Simulation summary

| Formula | Symmetry | System | Functional | Remark | Result |
|---|---|---|---|---|---|
| GaLiTe₂ | - | 2D slab | PBE+D3 | doubtful | density of states within about 0.2 eV of the Fermi level 0.306 states/eV per atom |
| In₄GeO₈ | C2/m, monoclinic | - | LDA | - | volume 13 Å³ per atom |
| ZnCdMg₂O₄ | P4/mmm, tetragonal | - | PBE | - | bulk modulus 146 GPa |
| TlGaTi2S6 | Pmm2 | -1.6% biaxial strain in the (001) plane | LDA | - | calculated band gap 0.1 eV |
| ZrNBr | - | sheet | PW91 | - | ionization energy 6.3 eV |
| AlScO₃ | I4/mcm, tetragonal | - | PBE | - | lowest optical phonon at the zone centre (negative if imaginary) -281.6 cm⁻¹ |
| MoW₃S₈ | P6̄m2, hexagonal | [0001] axis strained by +2.4%, remaining dimensions unchanged | PBE+D3(BJ) | without LO-TO splitting | highest zone-center phonon 465 cm⁻¹ |
| MoVHf₂N₄ | P4mm, tetragonal | - | PET-OMat-S (machine-learned potential) | not the ground state; without LO-TO splitting | highest zone-center phonon 643 cm⁻¹ |